{"formula": "ZrTi2N3", "sg": "P-3m1", "case": "neutral Ti-on-Zr antisite, 24-atom cell, from the pure elements", "xc": "MACE-MPA-0 (machine-learned potential)", "defect formation energy [eV]": 0.02}
{"formula": "TaMoN2", "sg": "P3m1", "case": "neutral Mo-on-Ta antisite (site 2 of 2), 32-atom cell, from the pure elements", "xc": "MACE-MPA-0 (machine-learned potential)", "defect formation energy [eV]": 1.27}
{"formula": "Sc₅GaN₆", "sg": "P3̄m1", "case": "V_N (q = 0) defect (site 3 of 3), vs. pure elements, 48 atoms/cell", "xc": "DFT-r2SCAN", "remark": "doubtful", "defect formation energy [eV]": 2.62}
{"formula": "NbMoN₂", "sg": "Pmm2", "case": "Nᵢ (q = 0) defect, vs. pure elements, 32 atoms/cell", "xc": "DFT-r2SCAN", "remark": "doubtful: the cell, or its vacuum, may be too small for this result", "defect formation energy [eV]": 3.13}
{"formula": "Cd2Zn3SeTe4", "sg": "Cm", "case": "neutral Zn-on-Cd antisite (next to 3 Se and 1 Te), 30-atom cell, from the pure elements", "xc": "DFT-PBEsol", "remark": "doubtful", "defect formation energy [eV]": -0.01}
{"formula": "Nb₂C", "sg": "P3̄m1", "case": "V_Nb (q = 0) defect, (0001) biaxial strain ε = -1%, 27-atom cell, Nb-rich limit", "xc": "PET-OMat-S (machine-learned potential)", "defect formation energy [eV]": 4.13}
{"formula": "Ga₃Al₂P₅", "sg": "Cm", "case": "V_P (q = 0) defect (site 2 of 5), vs. pure elements, 30 atoms/cell", "xc": "PET-OMat-S (machine-learned potential)", "defect formation energy [eV]": 3.85}
{"formula": "CuPt-ordered InAlP2", "sg": "R3m", "case": "neutral P-on-In antisite, 28-atom cell, from the pure elements", "xc": "DFT-PBEsol", "defect formation energy [eV]": 1.75}